Task: estimate the DD-r²SCANH result for CaPo (Fm-3m).
Answer: calculated band gap 2.5 eV

Task: estimate the r²SCAN+rVV10 result for the NiPd2Sb6 (10-10) surface (P-31m) (11.4 Å film).
Answer: calculated band gap 0.0 eV

Task: estimate the PBE0 result for CsRb3Li4Si2O8 (P1).
Answer: calculated band gap 6.5 eV

Q: What does evGW0@r²SCAN give for B6CNa (Amm2)?
A: The calculated band gap is 2.9 eV.

Task: estimate the HSE06+D3(BJ) result for Cd2HgO3 (Cc).
Answer: calculated band gap 1.3 eV

Task: estimate the hybrid DFT (HSE06) result for RuSe2Zr6 (P-62m).
Answer: calculated band gap 0.0 eV

Task: estimate the mBEEF result for a (10-10) film of Pt (about 10 Å thick).
Answer: calculated band gap 0.0 eV

Q: What does HISS give for the Ge2Zn2Zr (001) surface (Cmcm) (3.8 Å film)?
A: The calculated band gap is 0.0 eV.

Task: estimate the hybrid DFT (HSE06) result for Cd6S4TeSe (C2).
Answer: calculated band gap 0.4 eV

Task: estimate the DFT (r2SCAN) result for Cu3GaMg2 (P63/mmc).
Answer: calculated band gap 0.0 eV

Q: What does DFT-LDA give for the (001) surface of Ca4Mg (P-421c) (7.7 Å film)?
A: The calculated band gap is 0.0 eV.

Task: estimate the HSE06@PBE result for the wurtzite aluminum arsenide (11-20) surface (14.0 Å film).
Answer: calculated band gap 2.1 eV
When bulk AlAs (cubic, F-43m) is measured, the band gap is 2.16 eV (indirect).